First-principles data

tetragonal PtS was studied in PBEsol, where its softest optical mode frequency at q = 0 (negative if unstable) equals 107.3 1/cm, its mean phonon thermal conductivity κ_ph at a temperature of 300 K equals 55.94 W/m·K, its κ_L (⊥ c, 300 K) equals 54.93 W/m·K, its phonon thermal conductivity along the c-axis at 300 K equals 57.97 W/m·K and its average lattice thermal conductivity of the isotopically pure crystal at 300 K equals 58.08 W/m·K.
Within PBEsol, ordered In₀.₆Ga₀.₄N (space group I-4m2) is found to have a softest optical mode frequency at q = 0 (negative if unstable) of 82.59 1/cm, a mean phonon thermal conductivity κ_ph at a temperature of 300 K of 66.62 W/m·K, a κ_L (⊥ c, 300 K) of 77.88 W/m·K and an average lattice thermal conductivity of the isotopically pure crystal at 300 K of 69.57 W/m·K.
zinc-blende ZnSe (space group F-43m) (+3% uniaxial strain along [001]) was studied in r2SCAN, where its computed bandgap energy equals 1.8 eV. When unstrained ZnSe (zincblende, F-43m) is measured, the band gap is 2.7 eV (298 K).
AtH₂Na₃ (space group I4/mmm) (biaxially strained by +2% in the (001) plane, cell otherwise fixed) was studied in PBEsol, where its computed bandgap energy equals 3.0 eV.
Within LAK, LaAgGa2 (space group R-3m) (remark: doubtful: it includes the strain energy of another functional's geometry) is found to have an enthalpy of formation of -0.4 eV/atom.
Within r2SCAN, IrNaS₂ (space group P-3m1) is found to have a unit-cell edge length a of 3.638 Å, a lattice parameter c of 6.263 Å, a theoretical density of 6.461 g/cc and a mean NN distance of 2.521 Å.
Within r2SCAN+D3(BJ), SbOCl2Br (space group C2/m) is found to have an enthalpy of formation of -0.9 eV/atom.
CaGe₃Mg (space group Pmn2₁) was studied in r2SCAN, where its enthalpy of formation equals -0.2 eV/atom.
RuGe2 (space group C2/m) (at 20 GPa) was studied in LDA, where its average DOS within approximately ±0.2 eV of the Fermi level equals 0.189 states/eV per atom.
LuNa₂S₃ScSe (space group Pm) was studied in MACE-MPA-0 (machine-learned potential), where its modulus of rigidity (Hill average) equals 27.79 GPa, its E_Hill equals 68.74 GPa, its Poisson's ratio ν_H in the Hill approximation equals 0.237, its longitudinal sound speed in the polycrystalline material equals 4.401 km/s, its polycrystalline transverse sound velocity equals 2.585 km/s and its Debye temperature Θ_D from the average sound velocity equals 304.4 K.
Within PBEsol, Br₂I₄NaRb₂Rh (space group C2/m) (external pressure of 4 GPa) (remark: without LO-TO splitting) is found to have an ω_max(Γ) of 296 1/cm.
ordered InAs₀.₈Sb₀.₂ (space group I-4) ([001]–[110] shear strain: +3.6%) was studied in r2SCAN, where its softest optical mode frequency at q = 0 (negative if unstable) equals 56.55 1/cm.